Computed values

With r²SCAN, we obtain for a Zn atom (bonded to 4 O; 2.03 Å from the defect) at an O vacancy (charge +2; the missing O was bonded to 5 Zn; nearest metals Zn at 2.0 Å, Zn at 2.1 Å, Zn at 2.1 Å, Zn at 2.5 Å and Zn at 2.5 Å) in amorphous In-Zn oxide (In:Zn = 1:2) (remark: not checked against measurements; a learned potential made the glass; includes a lasting rearrangement of the glass; without the cell's charged background, about 0.2 eV higher per unit of positive charge; with the core hole its sign may differ) a Zn 1s BE shift (initial state only) vs. mean Zn BE of the defect-free film of 0.01 eV and a Zn 1s binding energy shift without final-state effects, relative to the same atom in the absence of the defect of -0.24 eV.

With r²SCAN, we obtain for a Zn atom (bonded to 3 O; 3.52 Å from the defect) at interstitial H (charge -1; as a hydroxyl; nearest metals Zn at 2.3 Å, Zn at 2.4 Å, Zn at 2.4 Å, Zn at 2.7 Å and Ga at 2.9 Å) in amorphous Ga-Zn oxide (Ga:Zn = 1:2) (remark: not checked against measurements; a learned potential made the glass; it may ionize in a larger cell; metals trap two of the electrons, and in HSE06 such forms are almost never as stable as charge +1; includes a lasting rearrangement of the glass; without the cell's charged background, about 0.2 eV higher per unit of positive charge; with the core hole its sign may differ) a Zn 1s BE shift (initial state only) vs. mean Zn BE of the defect-free film of 0.48 eV and a Zn 1s binding energy shift without final-state effects, relative to the same atom in the absence of the defect of 0.13 eV.

With r²SCAN, we obtain for a Zn atom (bonded to 4 O; 3.35 Å from the defect) at an O vacancy holding two H (charge 0; as two H on metals; the missing O was bonded to 2 Ga and 1 Zn; nearest metals Ga at 1.8 Å, Zn at 2.0 Å, Ga at 2.8 Å, Zn at 3.2 Å and Zn at 3.3 Å) in a-Ga-Zn-O (cation ratio Ga:Zn = 1:5) (remark: not checked against measurements; a learned potential made the glass; includes a lasting rearrangement of the glass; with the core hole its sign may differ) a Zn 1s BE shift (initial state only) vs. mean Zn BE of the defect-free film of -0.08 eV and a Zn 1s binding energy shift without final-state effects, relative to the same atom in the absence of the defect of -0.08 eV.

Calculations on a Zn atom (bonded to 4 O; 3.05 Å from the defect) at interstitial H (charge -1; as a hydroxyl; nearest metals Zn at 2.4 Å, Zn at 2.4 Å, Zn at 2.7 Å, Zn at 2.8 Å and Zn at 2.9 Å) in amorphous In-Zn oxide (In:Zn = 1:3) with r²SCAN (remark: not checked against measurements; a learned potential made the glass; it may ionize in a larger cell; metals trap two of the electrons, and in HSE06 such forms are almost never as stable as charge +1; includes a lasting rearrangement of the glass; without the cell's charged background, about 0.2 eV higher per unit of positive charge; with the core hole its sign may differ) yield a Zn 1s BE shift (initial state only) vs. mean Zn BE of the defect-free film of 0.09 eV and a Zn 1s binding energy shift without final-state effects, relative to the same atom in the absence of the defect of -0.29 eV.